Formula  Symmetry  Case  Method  Result
monoclinic Cr2KSe4Tl  P2/m, no. 10  -  r²SCAN fit to orders, mean field  mean-field TC from exchange constants fitted to the energies of magnetic configurations 320 K
orthorhombic K2CrCl4 (potassium tetrachlorochromate(II))  Cmce, no. 64  -  r²SCAN+U+rVV10 fit to orders, mean field  mean-field TC from exchange constants fitted to the energies of magnetic configurations 376 K
orthorhombic FO3V2  Imma, no. 74  -  r²SCAN+U+rVV10 fit to orders, mean field  mean-field TC from exchange constants fitted to the energies of magnetic configurations 283 K
rhombohedral Ac4Mn3NiO12  R-3, no. 148  -  r²SCAN+U fit to orders, mean field  mean-field TC from exchange constants fitted to the energies of magnetic configurations 865 K
rhombohedral CoFe2MnO6  R3, no. 146  transition: Curie  r²SCAN+U fit to orders  mean-field TC from exchange constants fitted to the energies of magnetic configurations 703 K; Curie-Weiss temperature from energy mapping -631 K; width of the magnon spectrum from mapping the energies of magnetic orders onto a spin model 95 meV
K2FeVBr6  P21/c  transition: Curie  r²SCAN+U fit to orders, mean field  mean-field TC from exchange constants fitted to the energies of magnetic configurations 30 K
LiCrVTe3  R-3  transition: Curie  r²SCAN+rVV10 fit to orders, mean field  mean-field TC from exchange constants fitted to the energies of magnetic configurations 451 K
rhombohedral CrFeO3  R-3, no. 148  transition: Curie  r²SCAN+U fit to orders, mean field  mean-field TC from exchange constants fitted to the energies of magnetic configurations 563 K
orthorhombic GaKMn2O6  Cmcm, no. 63  transition: Curie  r²SCAN+U fit to orders, mean field  mean-field TC from exchange constants fitted to the energies of magnetic configurations 122 K
rhombohedral MnO6Sr2U  R-3, no. 148  -  r²SCAN+U fit to orders, mean field  mean-field TC from exchange constants fitted to the energies of magnetic configurations 44 K
MnSc2CrO7  C2/m  transition: Curie  r²SCAN+U fit to orders  mean-field TC from exchange constants fitted to the energies of magnetic configurations 198 K; Curie-Weiss temperature from energy mapping 168 K; width of the magnon spectrum from mapping the energies of magnetic orders onto a spin model 89 meV; Dsw (energy-mapping method) 78 meV Å²
rhombohedral CrF6Rb  R-3, no. 148  -  r²SCAN+U fit to orders, mean field  mean-field TC from exchange constants fitted to the energies of magnetic configurations 1 K
orthorhombic Cr2O6V  Pna2_1, no. 33  transition: Curie  r²SCAN+U fit to orders  mean-field TC from exchange constants fitted to the energies of magnetic configurations 812 K; Curie-Weiss temperature from energy mapping 739 K; width of the magnon spectrum from mapping the energies of magnetic orders onto a spin model 315 meV
triclinic Ba2Cr2O8Sr  P1, no. 1  -  r²SCAN+U fit to orders, mean field  mean-field TC from exchange constants fitted to the energies of magnetic configurations 27 K
rhombohedral CrSiTe3 (chromium silicon telluride)  R-3, no. 148  -  r²SCAN+rVV10 fit to orders, mean field  mean-field TC from exchange constants fitted to the energies of magnetic configurations 160 K
monoclinic F12Fe3Li2Ni  P2, no. 3  transition: Curie  r²SCAN+U fit to orders  mean-field TC from exchange constants fitted to the energies of magnetic configurations 147 K; Curie-Weiss temperature from energy mapping -28 K; width of the magnon spectrum from mapping the energies of magnetic orders onto a spin model 50 meV; Dsw (energy-mapping method) 34 meV Å²
rhombohedral CrF6Hg3O2  R-3m, no. 166  -  r²SCAN+U+rVV10 fit to orders, mean field  mean-field TC from exchange constants fitted to the energies of magnetic configurations 27 K
FeMoO3  Pnma  transition: Curie  r²SCAN+U fit to orders  mean-field TC from exchange constants fitted to the energies of magnetic configurations 329 K
rhombohedral Cl6MnRe  R3, no. 146  transition: Curie  r²SCAN+U fit to orders, mean field  mean-field TC from exchange constants fitted to the energies of magnetic configurations 237 K
monoclinic FeOF (iron oxyfluoride)  Cm, no. 8  transition: Curie  r²SCAN+U fit to orders, mean field  mean-field TC from exchange constants fitted to the energies of magnetic configurations 814 K
monoclinic CrNiO5P  C2/c, no. 15  transition: Curie  r²SCAN+U fit to orders, mean field  mean-field TC from exchange constants fitted to the energies of magnetic configurations 74 K
triclinic Fe3O10V3  P-1, no. 2  transition: Curie  r²SCAN+U fit to orders  mean-field TC from exchange constants fitted to the energies of magnetic configurations 360 K; Curie-Weiss temperature from energy mapping -206 K
CrMoO(PO4)  C2/c  transition: Curie  r²SCAN+rVV10 fit to orders, mean field  mean-field TC from exchange constants fitted to the energies of magnetic configurations 1105 K
triclinic Fe8O16Si3  P1, no. 1  transition: Curie  r²SCAN+U fit to orders  mean-field TC from exchange constants fitted to the energies of magnetic configurations 724 K; Curie-Weiss temperature from energy mapping -259 K; width of the magnon spectrum from mapping the energies of magnetic orders onto a spin model 143 meV; Dsw (energy-mapping method) 104 meV Å²